Simulation summary

SCAN run on Te2 Ti1 Zr6 (P6̄2m) finished: DOS near EF (about ±0.2 eV) = 0.812 states/eV per atom